First-principles data

| Crystal | Space group | Case | Theory | Remark | Result |
|---|---|---|---|---|---|
| PbCl2-type barium diiodide(001) surface | - | slab thickness = 10.8 Å | HSE06@PBE | - | theoretical Eg 5.04 eV |
| intermetallic LaAl2Pb2 | P-3m1, no. 164 | - | SevenNet-0 (machine-learned potential) | - | min. optical phonon freq. at Γ (imag. as negative) 46.37 cm-1 |
| ordered W0.5Mo0.5Si2(010) surface | Cmmm, no. 65 | slab thickness = 7.9 Å | PBEsol | - | work function φ 4.55 eV |
| ZrTiO4 | Pmma | (100) surface, 5.8 Å film | r2SCAN | - | electron affinity χ 4.07 eV |
| Al2CO (aluminium monoxycarbide) | R3m, no. 160 | (11-20) facet, slab thickness = 9.7 Å | r2SCAN | doubtful: it includes the strain energy of another functional's geometry | surface energy 1.46 J/m2 |
| Si3C5 | Cm, no. 8 | 2D sheet, 1-layer-thick film | rev-vdW-DF2 | - | cleaving energy 0.44 J/m2 |
| ZnLiPSe4 | I-4, no. 82 | - | PET-OMAD-S (machine-learned potential) | - | mean atomic volume 24.3 Å^3/atom |
| AuAg | R-3m | (11-20) surface, 5.9 Å film | PBE | doubtful | density of states N(E) averaged over approximately EF ± 0.2 eV 0.409 states/eV per atom |
| NiTiGeSi | Pmn21, no. 31 | - | LDA | doubtful: it includes the strain energy of another functional's geometry | formation energy from the elements -0.49 eV per atom |
| intermetallic Tc3Ni | Pm-3m, no. 221 | - | MACE-MPA-0 (machine-learned potential) | - | transverse elastic wave velocity in the polycrystal 3.297 km s⁻¹; Debye temperature derived from elastic moduli 462.3 K |
| Hf3ZrC2N2 | Pmm2 | neutral N vacancy (next to 6 Hf), 32-atom cell | r2SCAN | - | average nearest-neighbor outward relaxation at the defect site 0.068 Å; largest atomic shift in the host crystal 0.092 Å |
| MgAlB4 (magnesium aluminum boride) | Immm, no. 71 | Hg on the Al site, site fraction 1/4 | LDA | - | density of states N(E) averaged over approximately EF ± 0.4 eV 0.173 states/eV per atom |
| intermetallic RuIr(11-20) surface | P-6m2, no. 187 | slab thickness = 5.4 Å | PBEsol | - | mean NN distance 2.557 Å; z_max − z_min of the slab's atomic positions 3.837 Å; minimum interatomic distance 2.547 Å |
| ordered Mg0.2Hg0.8Te(100) surface | I-4m2, no. 119 | slab thickness = 6.9 Å | r²SCAN+rVV10 | - | ionization potential (IP) 5.07 eV |
| ZnBaAsF(100) surface | P4/nmm, no. 129 | slab thickness = 4.2 Å | HSE06@PBE | - | theoretical Eg 1.75 eV |
| Ge4Bi3SbSe10 | Pm, no. 6 | - | PBEsol | - | formation energy from the elements -0.24 eV per atom |